Formula  Symmetry  System  Theory  Remark  Anisotropic component (A∥ − A$_{iso}$)/2 of the ⁹¹Zr hyperfine tensor [MHz]
monoclinic ZrO2  P21/c  Pt on Zr's site, charge -3, spin 1/2, about C1 symmetry, nucleus: Zr with 7 O at 2.08 to 2.31 Å and 1 Pt at 2.79 Å, 2.79 Å from the atom with the most spin  DD-PBE0 on HSE06 geometries  hardly checked against measurements for such a metal; this charge is never the stable one; the isotropic part lacks core polarization  -0.55
ordered Hf$_{0.5}$Zr$_{0.5}$O$_2$  Pc, monoclinic  C$_\text{O}$-Mg$_\text{Hf}$ complex, polar orthorhombic phase, Hf and Zr in alternate (001) planes, charge -1, spin 1/2, on the O site with 2 Hf and 1 Zr at a mean 2.11 Å, about C1 symmetry, nucleus: Zr with 6 O at 2.06 to 2.44 Å and 1 C at 2.31 Å, 2.31 Å from the atom with the most spin  r2SCAN on HSE06 geometries  the isotropic part lacks core polarization; in a test radical the isotropic part was over 25% off the all-electron value  -4.45